Q: What does HSE06 give for Sr2PdO3 (space group Immm)?
A: The computed minimum direct band gap is 2.31 eV.

Task: estimate the HSEsol result for cubic AsBCsFO4 (space group P213).
Answer: computed minimum direct band gap 6.80 eV, ρ_calc 4.05 g/cm3 and energy above the lowest-energy combination of other phases -39 meV atom⁻¹

Task: estimate the HSE06 result for orthorhombic AuKO2 (space group Cmcm).
Answer: computed minimum direct band gap 3.73 eV

Q: What does HSE06 give for cubic BiO4P (space group P213)?
A: The computed minimum direct band gap is 6.20 eV and the computed band gap with SOC is 5.11 eV.
Measurements on BiO4P (phase not stated) find a band gap of 3.7 eV.

Q: What does r2SCAN+rVV10 give for zinc-blende CGe (space group F-43m)?
A: The computed minimum direct band gap is 3.79 eV.

Task: estimate the r2SCAN+rVV10 result for monoclinic F7LaRu (space group P21/c).
Answer: computed minimum direct band gap 0.74 eV

Q: What does HSE06 give for tetragonal InLaS2 (space group I41/amd)?
A: The computed minimum direct band gap is 0.90 eV.

Q: What does HSE06 give for trigonal CuLiMnSe2 (space group P3m1)?
A: The computed minimum direct band gap is 2.21 eV.

Task: estimate the r2SCAN result for monoclinic Ba2HfN5Re (space group P21/c).
Answer: computed minimum direct band gap 1.71 eV

Task: estimate the r2SCAN+U result for orthorhombic Ni5O8Pt (space group Immm).
Answer: computed minimum direct band gap 1.37 eV

Q: What does HSE06 give for TiVO2 (space group P-6)?
A: The computed minimum direct band gap is 0.52 eV, the ρ_calc is 5.27 g/cm3 and the energy above the lowest-energy combination of other phases is 227 meV atom⁻¹.

Task: estimate the r2SCAN+U result for cubic Al2CaCu3O12Os2 (space group Pn-3).
Answer: computed minimum direct band gap 1.14 eV

Q: What does r2SCAN+rVV10 give for Bi2ZrO5 (space group P1)?
A: The computed minimum direct band gap is 1.96 eV.

Q: What does r2SCAN give for monoclinic CuO6Ta2 (space group P21/c)?
A: The computed minimum direct band gap is 1.02 eV.

Task: estimate the HSE06 result for triclinic O4OsY (space group P-1).
Answer: computed minimum direct band gap 2.22 eV, ρ_calc 7.85 g/cm3 and energy above the lowest-energy combination of other phases -33 meV atom⁻¹

Q: What does HSE06 give for tetragonal CdS4Y2 (space group I-4m2)?
A: The computed minimum direct band gap is 1.89 eV.